Simulation summary

compound, symmetry, case, theory, result
OsGe, P213, "+1.6% biaxial strain in the (111) plane, other dimensions held", DFT (PBEsol), average nearest-neighbor distance ⟨d_NN⟩ 2.448 Å; shortest center-to-vertex distance in the Os coordination polyhedron 2.433 Å; d_max from Os to its first coordination shell 2.500 Å
CdZnO2, #8, on the lattice of MgZnO2, DFT (PBE), average nearest-neighbor distance ⟨d_NN⟩ 1.977 Å; avg. NN distance at the Cd site (4 neighbors) 2.153 Å
BaPbZr2O6, #123, "+1% biaxial strain in the (001) plane, other dimensions held", DFT (PBE), average nearest-neighbor distance ⟨d_NN⟩ 2.285 Å; shortest center-to-vertex distance in the Pb coordination polyhedron 2.982 Å; d_max from Pb to its first coordination shell 3.007 Å
CuC2N2Se2, #2, on the lattice of CuC2N2S2, PBE+D3(BJ), average nearest-neighbor distance ⟨d_NN⟩ 1.447 Å; average Se-site bond length (first coordination sphere) 1.787 Å